Simulation summary

formula & theory & remark & adatom–substrate atom exchange barrier [eV] \\
\hline
one Ag atom adsorbed on two epitaxial Ag monolayers constrained to the in-plane lattice of their Mo(110) substrate & RPBE & not checked against measurements; the search for paths was incomplete; a lower route may have been missed; the added element's arrangement is assumed & 0.487 \\